1. IrCo6Ni5 in Cmmm, neutral Ni vacancy (site 3 of 3), 36-atom cell, from the pure elements: MACE-MPA-0 (machine-learned potential) energy of formation 1.8 eV
2. In2Se in P63/mmc, neutral In vacancy, 24-atom cell, In-rich: hybrid DFT (HSE06) (remark: doubtful: it includes the strain energy of another functional's geometry) energy of formation -0.3 eV
3. tetragonal MgLa2Ni4Ge3 in P-4m2, neutral nickel-on-lanthanum antisite defect, relative to the pure elements, supercell of 30 atoms: SevenNet-0 (machine-learned potential) energy of formation 3.2 eV
4. SrMgAg5 in I-4m2, neutral H interstitial, 28-atom cell, from the pure elements: BEEF-vdW (remark: doubtful: it includes the strain energy of another functional's geometry) energy of formation 0.5 eV
5. alpha-UO3 in P-3m1, neutral interstitial hydrogen, 36-atom cell, O-rich growth conditions: OFR2 (remark: doubtful: it includes the strain energy of another functional's geometry) energy of formation -0.3 eV
6. rhombohedral Zr2V3W in R-3m, neutral vanadium-on-tungsten antisite defect, relative to the pure elements, supercell of 24 atoms: r²SCAN+SOC energy of formation 0.6 eV
7. orthorhombic Fe5PtPdNi in Pmm2, neutral vacant nickel site, relative to the pure elements, supercell of 32 atoms: DFT-PBEsol energy of formation 2.1 eV
8. triclinic Sr4Zr4O11 in P1, neutral vacant zirconium site (site 3 of 4), relative to the pure elements, supercell of 38 atoms: DFT-PBEsol energy of formation 1.5 eV
9. Sn3GeO8 in Cm, neutral O vacancy (site 5 of 8), 36-atom cell, from the pure elements: PBEsol+D3(BJ) (remark: doubtful: it includes the strain energy of another functional's geometry) energy of formation 3.9 eV
10. hexagonal Rh6BSn4 in P6_3/mmc, neutral vacant rhodium site, relative to the pure elements, supercell of 44 atoms: DFT (r2SCAN) energy of formation 1.4 eV
11. YZnGa5 in P4/mmm, neutral Y interstitial, 28-atom cell, from the pure elements: PET-OMAD-S (machine-learned potential) energy of formation -2.9 eV
12. tetragonal NbWMo2Si8 in I4/mmm, neutral silicon-on-molybdenum antisite defect, relative to the pure elements, supercell of 24 atoms: DFT (r2SCAN) energy of formation 5.2 eV
13. trigonal K2CuIrH6 in P-3m1, neutral vacant iridium site, relative to the pure elements, supercell of 60 atoms: r²SCAN+D3(BJ)-ATM (remark: doubtful: the cell's symmetry or starting geometry may have kept it from a lower structure) energy of formation 5.3 eV
14. rhombohedral YB in R-3m, neutral vacant boron site, 28-atom cell, B-rich growth conditions: hybrid DFT (HSE06) (remark: doubtful: it includes the strain energy of another functional's geometry) energy of formation 2.3 eV
15. cubic Sr2TiRuO6 in Fm-3m, neutral vacant ruthenium site, relative to the pure elements, supercell of 40 atoms: r²SCAN+D3(BJ)-ATM (remark: doubtful: it includes the strain energy of another functional's geometry) energy of formation 5.6 eV
16. rhombohedral SrZn2In in R3m, neutral interstitial boron, relative to the pure elements, supercell of 32 atoms: r²SCAN+D3(BJ)-ATM energy of formation 1.8 eV
17. tetragonal BaGeP2 in I-42d, neutral vacant germanium site, relative to the pure elements, supercell of 32 atoms: DFT (r2SCAN) energy of formation 3.4 eV
18. tetragonal Rh4PdAl5 in P4/mmm, neutral vacant palladium site, relative to the pure elements, supercell of 40 atoms: DFT (r2SCAN) energy of formation 1.7 eV
19. cubic Mg4Bi3 in I-43d, neutral bismuth-on-magnesium antisite defect, 28-atom cell, Bi-rich growth conditions: optB86b-vdW (remark: doubtful: it includes the strain energy of another functional's geometry) energy of formation 0.3 eV
20. tetragonal Al5NP4 in I-4, neutral phosphorus-on-aluminum antisite defect (next to 4 P), relative to the pure elements, supercell of 30 atoms: DFT (r2SCAN) energy of formation 3.4 eV
21. tetragonal Pb3SnSe2Te2 in P4mm, neutral tin-on-lead antisite defect (site 2 of 3), relative to the pure elements, supercell of 32 atoms: MS2 (remark: doubtful: it includes the strain energy of another functional's geometry) energy of formation 0.3 eV
22. Ca2Ir4ZnP3 in P-4m2, neutral Ir vacancy (site 3 of 3), 30-atom cell, from the pure elements: PET-OMat-S (machine-learned potential) energy of formation 0.1 eV
23. HfTe2 in P-3m1, neutral Te vacancy, under -2.4% of biaxial strain in the (0001) plane, 27-atom cell, Hf-rich: optB88-vdW (remark: doubtful: it includes the strain energy of another functional's geometry) energy of formation 1.6 eV
24. trigonal InBi4Te7 in P-3m1, neutral vacant bismuth site (site 1 of 2), relative to the pure elements, supercell of 36 atoms: r²SCAN+D3(BJ) energy of formation 0.8 eV